First-principles data

## Al₅P₄As (I-4), -1.2% uniaxial strain along [001]
GGA-PBEsol results
average volume per atom: 20.9 Å³ per atom

## CoMo₂ (Fmmm)
MACE-MPA-0 (machine-learned potential) results
polycrystalline shear modulus in the Voigt-Reuss-Hill approximation: 59.87 GPa
isotropic Young's modulus in the Voigt–Reuss–Hill (VRH) scheme: 165.9 GPa
ν (Hill average): 0.385
speed of sound (longitudinal, polycrystalline): 5.673 km s⁻¹
transverse sound velocity vt of the polycrystalline aggregate: 2.451 km s⁻¹
ΘD (elastic): 342.6 K

## SnO, ultrathin sheet, +0.5% biaxial strain in its plane
GGA-PBE results
VBM depth below vacuum: 5.24 eV

## HfGe₃O₈ (P2/m), on the lattice of HfTi3O8
GGA-PBE results
directional harmonic mean hole mass ⟨1/mh*⟩⁻¹: 1.690 m_e

## CdI2-type SnSe₂, +2% biaxial strain in the (0001) plane, other dimensions held
LDA+SOC results
energy relative to the unstrained structure: 8.102 meV per atom
mean in-plane stress σ∥ (positive = tensile): 2.580 GPa

## Cs₃SbAsBr₉ (P3m1)
PET-OMat-S (machine-learned potential) results
formation energy from the elements: -1.30 eV atom⁻¹

## CsBiO3 (Pm-3m)
PW91 results
average volume per atom: 17.1 Å³ per atom

## PdFe₂CoNi₈ (P4/mmm)
MACE-MPA-0 (machine-learned potential) results
min. optical phonon freq. at Γ (imag. as negative): 102.7 cm^-1

## Pb₂ZrHfO₆ (Amm2)
r2SCAN meta-GGA results
calculated minimum direct band gap: 2.629 eV

## Sc2CuS3Se (P-6m2)
PBE+D3(BJ) results
average volume per atom: 20.9 Å³ per atom

## HfZrVN₃ (Imm2), -2% biaxial strain in the (001) plane
SevenNet-l3i5 (machine-learned potential) results
energy relative to the unstrained structure: 11.78 meV per atom
mean in-plane stress σ∥ (positive = tensile): -8.794 GPa

## RbSbF₆ (R-3)
GGA-PBEsol results
average volume per atom: 16.9 Å³ per atom

## Sc₅AlN₆ (C2/m), +1% uniaxial strain along [100]
LAK results
calculated minimum direct band gap: 0.870 eV

## Mg₂CrMoO₈ (Amm2)
HSE06 hybrid DFT results
remark: doubtful: the run may have ended in a false, metastable or unconverged electronic or spin state
calculated energy gap: 3.89 eV

## SbTaP₂I₂ (P-6m2), on the lattice of SbTaAs2I2
GGA-PBEsol results
calculated energy gap: 0.00 eV

## RbPbInP₂ (P-4m2)
WC results
density of states within about 0.2 eV of the Fermi energy: 0.327 states/eV per atom

## CoAgCu₃ (I4mm), -0.8% biaxial strain in the (001) plane
PET-OMat-S (machine-learned potential) results
energy relative to the unstrained structure: 0.577 meV per atom
mean in-plane stress σ∥ (positive = tensile): -0.933 GPa

## Hf₂NbO₆ (P-3m1), +0.75% uniaxial strain along [1-100]
GGA-PBEsol results
average volume per atom: 10.4 Å³ per atom

## W₂Ta₂GeSi₇ (Pm)
r2SCAN meta-GGA results
remark: doubtful: it includes the strain energy of another functional's geometry
formation energy from the elements: -0.28 eV atom⁻¹

## TaSi₂CGe₂ (P3m1)
PET-MAD-S 1.6 (machine-learned potential) results
average volume per atom: 18.3 Å³ per atom

## Mn₅SbO₁₂ (C2/m), +1.2% biaxial strain in the (001) plane
LDA+U results
largest single-site spin moment (m_max): 3.447 μ_B

## GeSiO₄ (I4₁md), +0.5% uniaxial strain along [110]
HSE06@PBE results
calculated energy gap: 4.98 eV

## Co₂CuNi (Cmmm)
revTPSS results
net spin moment: 0.99 Bohr magnetons per atom

## PbZrO₂Se (P4/mmm), at 10 GPa
GGA-PBE results
remark: doubtful: the cell may not be fully relaxed
a-axis length: 4.091 Å
c-axis length: 5.262 Å
volumetric mass density: 7.721 g/cm³
average nearest-neighbor distance: 2.331 Å
smallest first-neighbour distance of oxygen: 2.045 Å
first-shell O bond distance (max.): 2.046 Å

## GeSi₃ (R3m)
GW (G₀W₀@PBE) results
calculated energy gap: 1.04 eV

## LuCo₄B (P6/mmm)
DFT-LDA results
net spin moment: 0.50 Bohr magnetons per atom
expt.: saturation moment per atom = 0.357 μB

## PtNi₃Ge₄ (P4/mmm)
r2SCAN meta-GGA results
average volume per atom: 13.5 Å³ per atom

## HfZrO₄ (Cmmm)
SevenNet-l3i5+D3(BJ) (machine-learned potential) results
ΘD (elastic): 503.0 K

## TiNb3Ru4 (Cmmm)
GGA-PBE results
formation energy from the elements: -0.35 eV atom⁻¹

## HfSnSe4 (P-3m1)
PBE+D3(BJ) results
bulk modulus B0: 35 GPa

## SiSBr₂ (C2/m)
vdW-DF results
formation energy from the elements: -0.30 eV atom⁻¹

## WMoO₆ (P4mm), -2.4% biaxial strain in the (001) plane, other dimensions held
GGA-PBEsol results
average nearest-neighbor distance: 1.795 Å
first-shell Mo bond distance (max.): 1.856 Å